Calculations on a neutral vacancy on the germanium sublattice (V_{Ge}) in Rb2ZnGe (space group Cmcm, #63) (32 atoms per supercell) with r2SCAN yield a mean outward shift of the defect site's first shell of neighbours of -0.132 Å and a largest shift of a host atom of 0.414 Å.
Calculations on a neutral Ru vacancy in YRu2GeP (space group I4mm) (25-atom cell) with r2SCAN yield a mean outward shift of the defect site's first shell of neighbours of -0.134 Å and a largest shift of a host atom of 0.208 Å.
With r2SCAN, we obtain for a neutral vacancy on the nitrogen sublattice (v_{N}) (next to 4 V and 2 Zr) in HfZr3VN5 (space group I4mm, #107) (50 atoms per supercell) (remark: not the ground state) a mean outward shift of the defect site's first shell of neighbours of -0.010 Å and a largest shift of a host atom of 0.032 Å.
With HSE06, we obtain for a neutral Zn-on-Te antisite in Cd3ZnS3Te (space group P3m1) (32-atom cell) a mean outward shift of the defect site's first shell of neighbours of -0.124 Å and a largest shift of a host atom of 0.308 Å.
Calculations on a neutral vacancy on the aluminum sublattice (V_{Al}) (next to 6 Al and 6 Ti) in TiAl2 (space group I41/amd, #141) (24 atoms per supercell) with r2SCAN yield a mean outward shift of the defect site's first shell of neighbours of -0.020 Å and a largest shift of a host atom of 0.047 Å.
Calculations on a neutral Zn vacancy in Ag5ZnIn (space group P4/mmm) (28-atom cell) with r2SCAN yield a mean outward shift of the defect site's first shell of neighbours of -0.116 Å and a largest shift of a host atom of 0.116 Å.
Calculations on a neutral vacancy on the zirconium sublattice (V_{Zr}) in ZrTi2N3 (space group P-3m1, #164) (48 atoms per supercell) with r2SCAN yield a mean outward shift of the defect site's first shell of neighbours of 0.049 Å and a largest shift of a host atom of 0.096 Å.
With r2SCAN, we obtain for neutral bismuth on the titanium site (Bi_{Ti}) in Ti6InBi (space group Pm-3, #200) (32 atoms per supercell) a mean outward shift of the defect site's first shell of neighbours of 0.068 Å and a largest shift of a host atom of 0.195 Å.
Calculations on neutral copper on the sulfur site (Cu_{S}) (4-fold site) in Mn3CuSn2S8 (space group R3m, #160) (28 atoms per supercell) with PBEsol yield a mean outward shift of the defect site's first shell of neighbours of 0.158 Å and a largest shift of a host atom of 0.412 Å.
Calculations on a neutral Ti-on-Mo antisite in Ti3MoSi4 (space group Cmc21) (32-atom cell) with r2SCAN yield a mean outward shift of the defect site's first shell of neighbours of 0.007 Å and a largest shift of a host atom of 0.024 Å.
Calculations on a neutral La vacancy (14-fold site) in Mg3La4 (space group Cmmm) (28-atom cell) with r2SCAN yield a mean outward shift of the defect site's first shell of neighbours of -1.559 Å and a largest shift of a host atom of 1.559 Å.
Calculations on a neutral vacancy on the gallium sublattice (V_{Ga}) in ordered Sc0.5Ga0.5N (space group C2/m, #12) (32 atoms per supercell) with r2SCAN yield a mean outward shift of the defect site's first shell of neighbours of 0.175 Å and a largest shift of a host atom of 0.251 Å.